transition-state theory on optB88-vdW//r2SCAN+rVV10 (no better than guessing on published processes) run on uncovered TiN(100) compared with amorphous SiO2 having an OH density of 4.1 nm⁻², initial uptake of (1-ethyl-1,4-cyclohexadiene)(ethylbenzene)ruthenium after the inhibitor aniline (100 Pa; a layer with a one-molecule gap in each cell wherever it stays), P_prec = 10 Pa (remark: r2SCAN+rVV10 missed its lab check on sticking probabilities; first steps on ideal surfaces, not a film's selectivity; one patch of a glass that a learned potential made; the reference surface relaxed to a lower form; the slab has a lower form; this approach missed its lab check on selectivity; uptake on SiO2 is rough; uptake on TiN(100) is rough) finished: log10 of the uptake rate on TiN(100) over that on SiO2 (150 °C) = -21.1